Calculated properties

CrZrSe4 (space group P2/m, No. 10)
functional: vdW-DF-C09
density of states within about 0.2 eV of the Fermi energy: 0.440 states/eV per atom
spin polarization ratio near the Fermi energy: 59.25 %
maximum atom-resolved spin moment: 2.566 μ_B